Computed values

According to one-shot HSE06 on r2SCAN+rVV10 orbitals and geometries, a freestanding (011)-oriented HfO2 thin film 8 cation layers thick, cut from the ferroelectric orthorhombic Pca2_1 phase (polar axis c, with 3 H2O taken up on each face and 1 × (H⁺ taken off on the positive face and H⁺ added on the negative face) per 37 Å² cell) (remark: not checked against measurements; some molecules are loosely bound and turn easily; sensitive to the arrangement of H; the k-mesh can miss a band edge) has an E_vac − E_CBM(bulk) at the positive polar face of 1.03 eV and an electron affinity from the bulk CBM at the negative polar surface of 1.11 eV.